Simulation summary

## baddeleyite (zirconia), C_{i}, charge +1, spin 1/2, about C1 symmetry, nucleus: Zr with 7 O at 2.08 to 2.24 Å and 1 C at 2.39 Å, 2.39 Å from the atom with the most spin
HSE06 results
remark: this charge is never the stable one
quadrupole coupling eQVzz/h of ⁹¹Zr: 33.3 MHz
field-gradient asymmetry η: 0.54
net spin on the atom (in its Voronoi cell): 0.110 electrons
net s spin on the atom (in its PAW sphere): 0.005 electrons
net p spin on the atom (in its PAW sphere): 0.001 electrons
net d spin on the atom (in its PAW sphere): 0.077 electrons